K2LiTa6O12(PO4)3 in P1, (100) surface; r²SCAN (remark: may be polar); surface energy 0.9 J/m2
triclinic AlGa$_{15}$Ag$_{16}$Se$_{24}$S$_8$ in No. 1, (112) face; r²SCAN; surface energy 0.5 J/m2
monoclinic Pr$_3$Si$_2$S$_8$Cl in No. 15, (101) face; r²SCAN; surface energy 0.4 J/m2
orthorhombic lead bromoiodide in No. 62, (001) face; r2SCAN+rVV10; surface energy 0.3 J/m2
Hg3Cd8MnTe12 in P1, (100) surface; r2SCAN+rVV10 (remark: may be polar); surface energy 0.5 J/m2
orthorhombic Sn$_2$In$_2$CuAgS$_8$ in No. 20, (100) face; r2SCAN+rVV10; surface energy 0.5 J/m2
rhombohedral iridium(VI) oxide in No. 167, (11$\bar{2}$0) face; r²SCAN; surface energy 0.9 J/m2
rhombohedral RhNb$_8$ in No. 148, (01$\bar{1}$2) face; r²SCAN; surface energy 2.6 J/m2
tetragonal Ta$_3$B$_2$ in No. 127, (210) face; GGA-PBEsol; surface energy 3.7 J/m2
Ir3Al4 in Pnma, (011) surface; r²SCAN; surface energy 1.7 J/m2
tetragonal TaSr$_2$O$_4$ in No. 139, (001) face; r²SCAN; surface energy 0.4 J/m2
rock-salt cadmium(II) telluride in No. 225, (331) face; r2SCAN+rVV10; surface energy 0.4 J/m2
orthorhombic ordered Sc$_{0.5}$Al$_{0.5}$N in No. 33, (120) face; r²SCAN; surface energy 1.9 J/m2
orthorhombic PtV$_{20}$Si$_4$C$_7$ in No. 35, (021) face; r²SCAN; surface energy 2.5 J/m2
tetragonal AlGaBaS$_4$ in No. 125, (100) face; r²SCAN; surface energy 0.3 J/m2
ScPtCd in P-62m, (11-21) surface; r²SCAN; surface energy 1.1 J/m2